Within DFT-r2SCAN, the (11-20) surface of In6MoO12 (R-3) (ending in In over O, O, In and O) is found to have a surface energy σ of 1.11 J/m^2.